Calculated properties

With r2SCAN meta-GGA, we obtain for 9R-barium ruthenate (+1% biaxial strain parallel to (0001)) a mean density of states in a window of roughly ±0.4 eV centred on E_F of 0.600 states/eV per atom, a strain energy of 1.655 meV per atom and a mean in-plane normal stress in the tension-positive convention of 2.208 GPa.
Calculations on Ge5Si4C3 (space group Pm) with MS2 (remark: doubtful: it includes the strain energy of another functional's geometry) yield a formation energy per atom of 0.43 eV atom⁻¹.
With r2SCAN meta-GGA, we obtain for CdGeInTe4Tl (space group I222) a formation energy per atom of -0.29 eV atom⁻¹.
Calculations on Zr2CrMnCo2 (space group Cmcm) (+1.5% biaxial strain in the (100) plane) with HSEsol yield a computed E_g of 0.00 eV.
Calculations on CNb2Se2 (space group R-3m) (-2% biaxial strain parallel to (0001)) with r2SCAN+D3(BJ) yield a strain perpendicular to the (0001) plane of 1.535 %.
Calculations on LaNi (space group Cmcm) with r2SCAN+rVV10 yield a mean density of states in a window of roughly ±0.2 eV centred on E_F of 0.805 states/eV per atom and a ⟨v_F⟩ of 4.109 10⁵ m/s.
With DFT (PBEsol), we obtain for HgMgMn2STe3 (space group Pm) (remark: not the ground state) a cell volume per atom of 29.5 Å³ per atom.
Calculations on ordered WTe1.75Se0.25 (space group Cm) with TPSS (remark: doubtful: it includes the strain energy of another functional's geometry) yield a formation energy per atom of -0.10 eV atom⁻¹.